Computed values

rev-vdW-DF2 predicts that the reaction Zr(CH3CH(CH2)CH3)Cp2Cl* + H* → ZrCp2Cl* + CH3CH(CH3)CH3* on Al-terminated D023-ZrAl3(110) (remark: the saddle is only one stage's, and another may be higher; DFT didn't follow the whole path) has a Zr-C distance in the transition state (breaking bond) of 2.46 Å, a C-H distance in the transition state (forming bond) of 1.53 Å, a magnitude of the transition state's imaginary frequency (rigid slab) of 1278 cm-1, a net Bader charge on the adsorbate in the transition state of -0.51 e and a zero-point correction to the forward barrier of -0.04 eV.